Computed values

Crystal	Space group	Method	Result
Ca4Sb2S	I-42d, no. 122	r2SCAN+rVV10	average volume per atom 28 Å3/atom
ScRh2Cd	Fm-3m, no. 225	DFT (r2SCAN)	ρ 9.26 g/cc; decomposition energy (negative if stable) 12 meV/atom; atomization energy per atom 4.66 eV/atom; DOS at the Fermi level 0.48 per eV per atom
Ge3As2Se6	R-3m, no. 166	r2SCAN+rVV10	ρ 5.67 g/cc; decomposition energy (negative if stable) 107 meV/atom; atomization energy per atom 3.26 eV/atom
CaGa2S4	Cccm, no. 66	a fit to the RPA's screening (on r2SCAN's bands)	range-separation parameter of the model dielectric function 1.26 Å⁻¹